Computed values

formula, space group, system, functional, remark, result
orthorhombic Ga₁₅Ir₂₄MnLa₈, #35, no spin, r²SCAN, -, formation energy -0.71 eV/atom
tetragonal Ni₂PrSi₂, #139, -, r²SCAN, 4f moments left out, net magnetic moment 0.00 μB/atom
monoclinic Au₃LaSi₂, #12, -, r2SCAN+rVV10, -, energy of the cheapest swap of two unlike atoms 0.79 eV
orthorhombic SnMgAsP, #24, -, a fit to the RPA's screening (on r2SCAN's bands), -, inverse range of the screening 1.15 Å⁻¹
Sc2CoIn, Fm-3m, -, r²SCAN, -, net magnetic moment 0.00 μB/atom
hexagonal ZnNi₂Ce, #194, -, r²SCAN, -, formation energy -0.33 eV/atom
hexagonal GaInZn₄O₇(101̄0) surface, #194, -, the study of adsorption in HSE06 (starting from r2SCAN's structures), -, adsorption energy of F by HSE06 1.38 eV
monoclinic ErLiO₂(011) surface, -, -, r²SCAN, -, surface energy 0.98 J/m2
tetragonal Sc₅SiSe₄, #87, -, r2SCAN+rVV10, -, net magnetic moment 0.00 μB/atom
rhombohedral NiRbAsO₄, #148, -, r2SCAN+U, -, volume 15.4 Å³/atom
hexagonal MoN₂, #187, N vacancy defect, "r2SCAN, against HSE06's band edges", -, "defect's donor level, below the conduction-band bottom 1.18 eV; defect's acceptor level, above the valence-band top 0.40 eV; defect's deepest level, from the nearer band edge 0.40 eV"
beta-VTl₃O₄(101) surface, #44, -, r²SCAN, -, surface energy 0.30 J/m2
rhombohedral Pb₃Sb₂Te₂S₄, #166, -, HSE, -, calculated band gap 0.61 eV
tetragonal HgAg₂GeTe₄, #82, -, HSE06+D3, -, calculated least direct gap 0.69 eV; density 6.77 g/cm³; energy above competing phases 27 meV/atom
HfMoGe, Pnma, (101) surface, GGA-PBEsol, -, work function 3.90 eV
monoclinic Y₁₅FeO₃₂, #8, -, r²SCAN, -, growth of the moments for 1% more volume 0.01 %
ScTaO4, C2/c, "(010) surface, atoms: as cut, against: SiC", "HSE06, as a correction to r2SCAN", -, ionisation energy by HSE06 8.79 eV; electron affinity by HSE06 3.37 eV
tetragonal Cu₃La₄O₄S₄(116) surface, #121, -, r²SCAN, -, surface energy 0.78 J/m2
Fe4Co, I4/mmm, (103) surface, r²SCAN, -, surface energy 2.71 J/m2
monoclinic NaSbF₄, #14, -, r2SCAN+rVV10, -, formation energy -2.72 eV/atom
Sb8Se3S9, P-1, interstitial Li, "the study of a defect (r2SCAN+rVV10, against HSE06's band edges)", -, "defect's formation energy in mid-gap, under the growth that favours it 0.33 eV; interstitial's formation energy in mid-gap, from its element -1.78 eV"
orthorhombic InB₃O₆, #72, -, HSE, -, net magnetic moment 0.00 μB/atom
monoclinic PtNiLa₃, #11, -, r²SCAN, -, formation energy -0.62 eV/atom
LaRh5Si2, Immm, (001) surface, r²SCAN, -, work function 3.22 eV